Computed values

TiTaMo3 (Fmm2), (100) surface plane, t_film = 9.5 Å by r2SCAN+SOC → near-Fermi-level density of states (DOS, window half-width ≈ 0.2 eV) 1.074 states/eV per atom
SrNi2In2 (C2/m), (110) surface plane, t_film = 11.4 Å by r2SCAN+rVV10 → near-Fermi-level density of states (DOS, window half-width ≈ 0.2 eV) 0.674 states/eV per atom